Calculated properties

free-standing TiO$_2$ in the rutile structure (P42/mnm, (101) slab, thickness = 6 cation layers), ε$_∥$ = -2% (biaxial), no surface passivation by r²SCAN+rVV10 (remark: not checked against measurements) => in-plane stress σ along the 4.49 Å cell vector (bulk reference at the same strain, + tensile, − compressive) -7.57 GPa, tension-positive in-plane stress of the strain-matched bulk at right angles to the 4.49 Å cell edge -9.75 GPa, abs(σ$_{xy}$) of the bulk at equal strain (x ∥ 4.49 Å cell edge, xy = film plane) 0.08 GPa, σ$_{surf}$ along the 4.49 Å cell vector (tension-positive convention) 1.10 N/m, transverse surface stress (90° to the 4.49 Å cell axis, tensile > 0) 0.99 N/m, magnitude of the surface stress f$_{xy}$ (x along the 4.49 Å cell edge) 0.05 N/m